First-principles data

Crystal; Symmetry; System; Method; Theoretical min. direct gap [eV]
Ga5AlN6; R3; +0.5% uniaxial strain along [0001]; PBEsol+D3(BJ); 2.283